formula  system  functional  remark  result
CH₃I adsorbate on Ni-terminated δ-Ni₂Si(100) (lattice axes b < a < c)  -  optB88-vdW//rev-vdW-DF2  the same calculation in rev-vdW-DF2 missed its lab check on binding energies  adsorption Gibbs free energy ΔG_ads(T, p) at T = 200 °C and p = 10 Pa, harmonic approximation 0.05 eV; adsorption Gibbs free energy ΔG_ads(T, p) at T = 300 °C and p = 10 Pa, harmonic approximation 0.28 eV; adsorption Gibbs free energy ΔG_ads(T, p) at T = 400 °C and p = 10 Pa, harmonic approximation 0.51 eV
gaseous SiF4(thf)⁻  doublet, in loosely held pieces, anion of: tetrafluoro(tetrahydrofuran)silicon  ωB97X-D3(BJ)  the ion is at best metastable  ZPVE 3.514 eV
CHCHCCHCHC* → CCHCHC* + C₂H₂* on W(110)  -  RPBE//rev-vdW-DF2  -  activation energy (Ea) relative to the adsorbed reactant state 0.40 eV
a-InGaZnO₄ cooled at a rate of 3 × 10¹² K/s  O atom (bonded to 1 In and 3 Zn at 2.00 to 2.18 Å), defect-free, quenched sample 5  r²SCAN with semicore states  such values missed their lab check; a learned potential made the glass  ¹⁷O quadrupole coupling constant (C_Q) 2.56 MHz
non-polar orthorhombic HfO₂ (space group Pbcn)  clamped to the polar phase's (011) plane at +3% biaxial strain, in its own lowest orientation  HSE06 on r²SCAN+rVV10 geometries  not checked against measurements  highest occupied state relative to that of the polar Pca2_1 film (anion alignment) -0.24 eV; conduction band edge relative to that of the polar Pca21 film, with levels aligned at the anions -0.12 eV
an O vacancy with added H near the interface of amorphous Al2O3 on amorphous InGaZnO4  0.2 Å into the amorphous InGaZnO4 from interface 1  HISS  one site in one model; shallow levels aren't counted; the passivant doesn't stay bonded at the defect; its depth differs with its charge  stable defect charge at EF − EV = 0, with EV that of a-InGaZnO₄ 3 e; defect charge state with the Fermi level at the conduction band edge of amorphous InGaZnO₄ 1 e
non-crystalline Ga₂O₃  O atom (bonded to 3 Ga; 2.73 Å from the defect) at an O vacancy (charge +2; the missing O was bonded to 3 Ga; nearest metals Ga at 1.9 Å, Ga at 2.0 Å, Ga at 2.1 Å, Ga at 2.7 Å and Ga at 2.9 Å)  DFT-r2SCAN  such values missed their lab check; a learned potential made the glass  ¹⁷O quadrupole coupling constant (C_Q) 6.64 MHz; quadrupolar asymmetry parameter ηQ 0.22
interstitial Cu in borosilicate glass at 4 B : 15 Si  mean over cells' lowest sites  DD-PBE0 on r²SCAN geometries  not checked against measurements; the glass is a bond-switching model  ε(2+/1+) − Ev 3.05 eV; ε(1+/0) − Ev 7.65 eV; ε(0/1-) − Ev 8.05 eV
β-Si₃N₄  Zr substituting for Si, charge -1, spin 1/2, about Cs symmetry, nucleus: Si with 4 N at 1.65 to 1.75 Å, 3.06 Å from the atom with the most spin, mean of 2 alike  r²SCAN on HSE06 geometries  the isotropic part lacks core polarization  isotropic part of the ²⁹Si hyperfine tensor -55.5 MHz; axial spin-dipolar term b of the ²⁹Si A-tensor (A∥ = a_iso + 2b) -2.71 MHz
gaseous MoF3Cl3  name: trichlorotrifluoromolybdenum  ωB97X-D3(BJ)  -  min. Mo-F distance (centre to ligand) 1.824 angstrom; maximum Mo–F distance (central atom to ligand) 1.836 angstrom; min. Mo-Cl distance (centre to ligand) 2.244 angstrom; maximum Mo–Cl distance (central atom to ligand) 2.256 angstrom; minimum Cl-Mo-Cl angle 92 degrees; maximum Cl-Mo-Cl angle 177 degrees
diamond cubic Si  Re on a lattice site, net spin 2 μB at charge +1 and 1 μB at charge 0  HISS + one-dimensional multiphonon theory with HSE06 coupling  other routes probably dominate; such values missed their lab check badly, and real capture can be far faster  hole-capture cross section of the 0 charge state at 300 K, direct multiphonon process 1.4e-21 cm²
SiO₂ (amorphous, OH-terminated, rearranged) with F substituted for OH at an areal density of 0.7 nm⁻²  reaction OH(surface) + 1/2 F2(g) → F(surface) + 1/2 O2(g) + 1/2 H2(g), 1.45 nm² cell  r²SCAN+rVV10  not checked against measurements; one patch of a glass that a learned potential made  integral reaction energy at this coverage, averaged from zero coverage -0.71 eV
two-atom system of uncharged Ti and Rh in free space  lowest electronic state found, head-on collision, by centre-of-mass energy  scalar-relativistic Hartree-Fock  not checked against measurements  r_min at 3000 eV 0.4075 angstrom
Mg and Nb co-doped wurtzite GaN (4.17% and 2.08% of cation sites, respectively)  stress-free, one quasi-random Ga45Mg2NbN48 cell  r²SCAN+rVV10  -  effective CN of N 4.0; average bond distance of N to its bonded neighbors 1.949 angstrom
bare a-Al₂O₃ slab  reaction Al* + Hacac(g) → Al(acac)* + H* (on O) at a top Al atom (originally bonded to 3 O), 1.11 nm² cell  ωB97M-V//r²SCAN+rVV10  not checked against measurements; one patch of a glass that a learned potential made  ΔE of ligand uptake -3.22 eV
bare CoSi2(111), ending in a Si-Co-Si trilayer  Cl atom (bonded to Mo, and to Si of the surface) of intact adsorbed MoO2Cl2, coverage 0.91 per nm²  r²SCAN ΔSCF on r²SCAN+rVV10 geometries  its lab check passed, but had no case like this; partly dissociated, with a bond stretched by over 18%  EB(Cl 2p3/2) (EF = 0, calibrated to one experimental line) 198.39 eV